Calculations on CrMnO<sub>4</sub> (No. 13) with r²SCAN+U yield an E<sub>form</sub> of -1.86 eV atom⁻¹.